compound; symmetry; theory; result
Fe4CoSi; P4/mmm; r²SCAN+DMFT at 600 K with a fixed double counting, paramagnetic, with an assumed rate for phonons; "resistivity at 600 K by DMFT 139 μΩ cm; Seebeck coefficient at 600 K by DMFT 6.7 μV/K"
Ti2MnFe3; P63/mmc; r²SCAN+DMFT at 600 K with a fixed double counting, paramagnetic, with an assumed rate for phonons; resistivity at 600 K by DMFT 93 μΩ cm